Computed values

[DFT (r2SCAN)] diamond cubic silicon (Fd-3m, #227), substitutional bismuth dopant (remark: may be far off, from a poor partition): bismuth Bader net charge at a total defect charge of +1 = -0.23 e
[DFT (r2SCAN)] tetragonal PTO (P4mm, #99), bismuth-for-lead substitution: bismuth Bader net charge at a total defect charge of +1 = 1.99 e
[DFT (r2SCAN)] B3 aluminum arsenide, bismuth-for-arsenic substitution: bismuth Bader net charge at a total defect charge of 0 = -1.83 e
[r2SCAN+rVV10] ZB indium phosphide, bismuth-for-phosphorus substitution: bismuth Bader net charge at a total defect charge of 0 = -0.55 e